Computed values

low-density a-InGaZnO4 model with ρ = 5.24 g·cm⁻³, H atom (neighbours Ga at 1.59 Å (which has 4 O), Zn at 1.91 Å (3 O); nearest O at 2.76 and 2.84 Å) at an O vacancy holding two H (charge 0; as two H on metals; the missing O was bonded to 2 Ga and 1 Zn; nearest metals Ga at 1.9 Å, Zn at 2.1 Å, Ga at 2.2 Å, In at 3.4 Å and Ga at 3.7 Å) | r2SCAN (remark: such values missed their lab check, which had only other elements; a learned potential made the glass) | quadrupole coupling C_Q of ²H 0.085 MHz | field-gradient asymmetry η 0.09
amorphous In-Ga-Zn oxide (In:Ga:Zn = 3:1:2), H atom (neighbours Ga at 1.59 Å (which has 3 O), In at 2.29 Å (4 O); nearest O at 2.61 and 2.75 Å) at an O vacancy holding two H (charge 0; as two H on metals; the missing O was bonded to 2 In and 1 Ga; nearest metals Ga at 1.8 Å, In at 2.1 Å, In at 2.4 Å, Ga at 3.4 Å and Zn at 3.5 Å) | r2SCAN (remark: such values missed their lab check, which had only other elements; a learned potential made the glass) | quadrupole coupling C_Q of ²H 0.072 MHz | field-gradient asymmetry η 0.18
amorphous InGaZnO_x (In/Ga/Zn molar ratio 1/1/2), H atom (of a hydroxyl; nearest O at 0.979 and 1.78 Å; its O has Zn at 1.96 Å (which has 4 O), In at 2.13 Å (5 O)) at interstitial H (charge +1; as a hydroxyl; nearest metals Zn at 2.3 Å, In at 2.5 Å, Zn at 2.6 Å, In at 2.7 Å and Zn at 3.2 Å) | HSE06 on r2SCAN geometries (remark: such values missed their lab check, which had only other elements; a learned potential made the glass) | quadrupole coupling C_Q of ²H 0.248 MHz | field-gradient asymmetry η 0.10